Crystal; Symmetry; System; Method; Result
ZrTi₃C₂S₂; P3m1; neutral V(Zr) center, 32-atom cell, from the pure elements; PET-OMat-S (machine-learned potential); formation energy E_f 4.2 eV
NaO₂Cl; C2/c; Br(Cl) center, 1 in 6; r²SCAN+D3(BJ); energy of substitution 0.1 eV